compound  symmetry  system  theory  remark  result
La2Rh2Pd  P4/mbm  (100) surface plane, 3.7-Å-thick slab  DFT-PBEsol  -  N(E) within ~0.2 eV of EF 0.558 states/eV per atom
MgLaNi2Si2  P-3m1  (11-20) surface plane, 8.2-Å-thick slab  WC  -  N(E) within ~0.2 eV of EF 0.780 states/eV per atom
ZrTiAs2  P-3m1  (11-20) surface plane, 3.7-Å-thick slab  hybrid DFT (HSE06)  -  N(E) within ~0.2 eV of EF 0.372 states/eV per atom
Ru2Al3  I4/mmm  -  DFT (LDA)  -  N(E) within ~0.2 eV of EF 0.277 states/eV per atom
SrCaAuZn  Amm2  (010) surface, 6.5 Å film  DFT (r2SCAN)  -  N(E) within ~0.2 eV of EF 0.739 states/eV per atom
PdAuAg4  C2/m  (100) surface plane, 4.3-Å-thick slab  DFT-PBEsol  -  N(E) within ~0.2 eV of EF 0.312 states/eV per atom
Nb2RhCo  P4/mmm  (110) surface plane, 7.9-Å-thick slab  hybrid DFT (HSE06)  -  N(E) within ~0.2 eV of EF 0.712 states/eV per atom
MnFe2Pt  I4/mmm  -  DFT (r2SCAN)  not the ground state  N(E) within ~0.2 eV of EF 0.641 states/eV per atom; ⟨vF⟩ 4.084 10⁵ m/s; DOS spin polarization near EF -45.16 %; maximum spin magnetic moment on a single atom 3.555 μ_B
Pd2PtSn2  Cmc21  (100) surface plane, 8.6-Å-thick slab  r²SCAN+D3(BJ)-ATM  -  N(E) within ~0.2 eV of EF 0.479 states/eV per atom
Ti6C2O  P42/mnm  (001) surface, 4.6 Å film  HSEsol  -  N(E) within ~0.2 eV of EF 0.736 states/eV per atom
PaO2 (protactinium(IV) oxide)  Fm-3m  (110) surface plane, 5.7-Å-thick slab  HISS  -  N(E) within ~0.2 eV of EF 0.533 states/eV per atom
NiZnAl4  I41/amd  (110) surface plane, 4.1-Å-thick slab  DFT-PBEsol  -  N(E) within ~0.2 eV of EF 0.554 states/eV per atom